DFT results

When cubic GeTe (110)/cubic InAs (110) is calculated with r²SCAN+rVV10 with HSE06 band edges, the valence offset (film less substrate) is 0.72 eV and the conduction offset (film less substrate) is 0.71 eV. We ran r2SCAN on amorphous ZrO$_2$ covered by crystalline NiPt (remark: a learned potential made the glass) and found that its work function of the parted electrode is 5.112 eV and its unrelaxed work of separation is 1.431 J/m². We ran HSE06 on cubic CuI (110)/tetragonal AgInSe$_2$ (110) (remark: not checked against measurements) and found that its valence offset (film less substrate) is 0.51 eV and its conduction offset (film less substrate) is 2.17 eV. When cubic Y$_2$C$_3$ (100) deposited on cubic PtAs$_2$ (100) is calculated with r²SCAN+rVV10 (remark: this method failed a lab check: work of separation), the work of separation is 2.36 J/m². We ran r²SCAN with HSE06 band edges on the Mo$_2$B/3C-SiC (110) interface (remark: this method failed its lab check) and found that its electron barrier is 0.55 eV and its hole barrier is 1.67 eV. We ran HSE06 + spin-orbit coupling on the Ga$_{0.25}$Al$_{0.75}$As/Ga$_{0.625}$Al$_{0.375}$As heterojunction (substrate: GaAs(001)) and found that its electron barrier from the first layer into the second is 0.072 eV, its hole barrier from the first layer into the second is -0.220 eV, its calculated first layer's gap is 1.961 eV and its calculated second layer's gap is 1.812 eV. We ran r²SCAN+rVV10 with HSE06 band edges on monolayer MoTeS stacked on monolayer PtTeS and found that its electron barrier from the lower sheet into the upper is 0.432 eV. We ran r2SCAN on the HfPd$_3$/diamond (001) interface and found that its interface energy is 4.70 J/m². When Te in place of N at the interface of TiN(111) on GaN(10-10) (3.03×10¹⁴ per cm²) is calculated with HSE06 (remark: the contact is strongly strained; a lone dopant may differ; an idealized interface; the same calculation in r2SCAN failed its lab check on Si and Ge), the energy relative to the main interface site (in place of N, in the interior of GaN) is 3.84 eV, the energy relative to the main interface site (in place of N, in the third atomic layer of GaN) is 1.95 eV, the energy relative to the main interface site (in place of N, in the first atomic layer of TiN) is 0.00 eV and the energy relative to the main interface site (in place of N, in the interior of TiN) is 4.76 eV. We ran r²SCAN+rVV10 with HSE06 band edges on I-42d CuBS2(101) on P2/c NiWO4(120) and found that its valence offset (film less substrate) is 1.83 eV and its conduction offset (film less substrate) is 0.68 eV. When cubic CsAu (110) deposited on tetragonal AgGaS$_2$ (101) is calculated with r²SCAN+rVV10, the work of separation is 0.72 J/m², the shortest distance across is 2.47 Å and the interface dipole is -2.24 eV. When cubic RuAl (111) deposited on cubic ZrO$_2$ (111) is calculated with r²SCAN+rVV10 (remark: this method failed a lab check: work of separation), the work of separation is 1.85 J/m². We ran HSE06 on Sb substituting for Ge at the interface between GeO$_2$ and the Ge(001) substrate (incorporated dose: 1.55x10^14 at/cm2) (remark: an idealized interface; this method failed its lab check) and found that its segregation energy (from the interior of Ge) is 0.01 eV. When P-4m2 InGaSb2(100) [zincblende (110)] on F-43m ZnTe(110) is calculated with r²SCAN+rVV10 with HSE06 band edges (remark: not checked against measurements), the valence offset (film less substrate) is 0.94 eV and the conduction offset (film less substrate) is -0.98 eV. We ran r2SCAN on crystalline Al on amorphous ZrO2 (remark: a learned potential made the glass; this method failed its lab check) and found that its effective work function is 3.647 eV. We ran r²SCAN+rVV10 with HSE06 band edges on cubic SrTiO$_3$ (100) with a hexagonal Mg (0001) overlayer (remark: this method failed a lab check: a barrier's change between two metals on one substrate) and found that its electron barrier is 0.05 eV and its hole barrier is 3.28 eV. We ran r²SCAN with HSE06 band edges on NiZn on 3C-SiC(110) (remark: this method failed its lab check) and found that its electron barrier is 0.63 eV and its hole barrier is 1.60 eV. When Pd (111) in contact with ZnTiO$_3$ (0001) (ilmenite structure) is calculated with r²SCAN+rVV10 (remark: this method failed a lab check: a work of adhesion's change between two substrates), the work of separation is 1.25 J/m², the work of adhesion (at most twice the metal's surface energy) is 1.25 J/m² and the contact angle is 110 degrees. We ran r²SCAN with hybrid band edges on the GaN–amorphous Al$_{0.5}$Zr$_{0.5}$O$_{1.07}$N$_{0.46}$ interface (remark: a learned potential made the glass; this method failed a lab check: barrier for electrons) and found that its electron barrier is 1.127 eV. When hexagonal Li$_3$As (10-11)/tetragonal AlInAs$_2$ (100) [zincblende (110)] is calculated with r²SCAN+rVV10 with HSE06 band edges, the valence offset (film less substrate) is 0.03 eV and the conduction offset (film less substrate) is -0.28 eV. When the ScB$_2$/InAlAs$_2$ (001) interface is calculated with r2SCAN, the interface energy is 1.33 J/m². When cubic BaSnO$_3$ (100) deposited on tetragonal SnO (001) is calculated with r²SCAN+rVV10, the work of separation is 0.97 J/m², the shortest distance across is 2.06 Å and the interface dipole is 0.04 eV. When P-4m2 InGaP2(112) [zincblende (110)] on F-43m BeTe(110) is calculated with HSE06 (remark: not checked against measurements), the valence offset (film less substrate) is -0.22 eV and the conduction offset (film less substrate) is -0.81 eV. When amorphous Nb0.5Sc0.5O1.22N0.52 on GaN is calculated with r²SCAN with hybrid band edges (remark: a learned potential made the glass), the hole barrier is -0.086 eV. When amorphous ZrO$_2$ covered by crystalline TaWC$_2$, with 4.5 O/nm² at the interface is calculated with r²SCAN with HSE06 band edges (remark: a learned potential made the glass; doubtful), the hole barrier is 2.694 eV. When Tl (0001) in contact with HfSiO$_4$ (101) (zircon structure) is calculated with r²SCAN+rVV10 with HSE06 band edges, the electron barrier is 3.25 eV. We ran r2SCAN on amorphous Al$_2$O$_3$ covered by largely disordered Cd, with 2 O/nm² at the interface (remark: a learned potential made the glass; this method failed its lab check) and found that its effective work function is 4.978 eV. We ran r2SCAN on the MoSi$_2$/Si (111) interface, with segregated Se and found that its interface energy is 1.58 J/m². We ran r²SCAN+rVV10 on tetragonal CaGeN$_2$ (001) deposited on hexagonal GaN (11-20) and found that its work of separation is 3.30 J/m², its shortest distance across is 1.88 Å and its interface dipole is -2.35 eV. When the ScAs/InAlAs$_2$ (001) interface is calculated with r2SCAN, the interface energy is 1.22 J/m². We ran r2SCAN on crystalline Zr3HfC4 on amorphous HfSiO4 with 2 O/nm² between them (remark: a learned potential made the glass; this method failed its lab check) and found that its effective work function is 3.834 eV. We ran r²SCAN with HSE06 band edges on amorphous HfO$_2$ covered by crystalline Ti$_3$Hf, with 2 O/nm² at the interface (remark: a learned potential made the glass; doubtful) and found that its hole barrier is 4.492 eV.